Simulation summary

RbScS2 (R-3m), electrons | r2SCAN + SOC | Seebeck coefficient at 600 K and a carrier concentration of 1e+18 cm⁻³ -663 μV K⁻¹ | Seebeck coefficient at 600 K and a carrier concentration of 1e+19 cm⁻³ -465 μV K⁻¹ | Seebeck coefficient at 600 K and a carrier concentration of 1e+20 cm⁻³ -271 μV K⁻¹ | Seebeck coefficient at 600 K and a carrier concentration of 1e+21 cm⁻³ -108 μV K⁻¹